DFT-r2SCAN run on Pt5InTe2 (space group I4/mmm) finished: modulus of rigidity (G) = 33 GPa, modulus of elasticity = 79 GPa
DFT-r2SCAN run on Na₃CuTa₄O₁₂ (sodium copper tantalum oxide) (space group P4₂/nmc) finished: modulus of rigidity (G) = 105 GPa, modulus of elasticity = 261 GPa